Computed values

r2SCAN meta-GGA run on InGaZnO4 in the amorphous state, O atom (bonded to 2 In and 1 Ga; to 2 In, 1 Ga and 1 Zn without the defect; 3.93 Å from the defect) at interstitial H (charge -1; as a hydroxyl; nearest metals Ga at 2.3 Å, In at 2.4 Å, Ga at 2.4 Å, Ga at 2.6 Å and In at 3.0 Å) (remark: not checked against measurements; a learned potential made the glass; metals trap two of the electrons, and in HSE06 such forms are almost never as stable as charge +1; includes a lasting rearrangement of the glass; without the cell's charged background, about 0.2 eV higher per unit of positive charge; with the core hole its sign may differ) finished: initial-state contribution to the O 1s binding energy shift from the average over O atoms in the defect-free film = 0.39 eV, ΔE_B(O 1s, initial state) with respect to the same site in the defect-free cell = -0.20 eV